When CaFe2O4-type BaGd2O4 is calculated with DFT (r2SCAN), the formation energy from the elements is -3.5 eV per atom.
We ran DFT (r2SCAN) on a randomly mixed alloy of Fe0.25Ti0.75Pt3 [No. 221] and found that its average volume per atom is 15 Å³/atom.
We ran hybrid DFT (HSE06) on the (102) surface of CuBS2 [I-42d] (ending in S over Cu2B2S2, from the bulk band edges) and found that its ionisation energy is 6.0 eV.
We ran hybrid DFT (HSE06) on the (10-10) surface of SrAs [P-62m] (ending in Sr over 2 As, Sr and Sr2As2, from the bulk band edges) and found that its E_vac − E_CBM is 2.7 eV.
When the (100) face of Mg1 Sc2 Ti1 [No. 123] (outermost layer Ti (out of MgTi), subsurface 2 Sc) is calculated with DFT (r2SCAN), the electron work function is 3.4 eV.
We ran r2SCAN+rVV10 with HSE06 band edges on the point defect V_Te in Bi1 Ge1 Te3 [No. 162] (in the growth regime where the defect forms most readily) (remark: further charges may be stable) and found that its midgap formation energy is 1.10 eV.
When the (111) face of Bi1 La1 Ni1 [No. 216] (outermost layer Bi, subsurface Ni and, on the other side, outermost layer La, subsurface Ni) is calculated with DFT (r2SCAN), the surface energy averaged over both terminations is 1.35 J m⁻² and the mean direction-averaged surface stress (tensile positive) is 1.3 N/m.
We ran DFT (r2SCAN) on the (001) face of Mo3 Si4 U2 [No. 14] (outermost layer Mo, subsurface U) and found that its electron work function is 3.4 eV.
We ran hybrid DFT (HSE06) on Bi_Ge–Al_Ge in diamond-cubic germanium [No. 227] and found that its complex binding energy ((Al_Ge–Bi_Ge)× formed from Al_Ge′ + Bi_Ge•, > 0 is attractive) is 0.41 eV.
We ran DFT (r2SCAN) on the (111) face of Al3 Mn2 [No. 213] (outermost layer half a plane of Al, subsurface 3 Al and 3 Mn) and found that its γ_surf is 1.5 J m⁻².
We ran DFT (r2SCAN) on a randomly mixed alloy of Mn0.5Rh0.5Sn2 [No. 140] and found that its formation energy from the elements is -0.2 eV per atom.
We ran DFT (r2SCAN) on the (001) face of WO3 (tungstia) [No. 14] (outermost layer O, subsurface WO2) and found that its E_SS − E_V (filled surface states) is 0.19 eV, its offset of the empty surface band minimum below the bulk CBM is 0.70 eV and its mean of the two principal surface stresses (tension positive) is 1.3 N/m.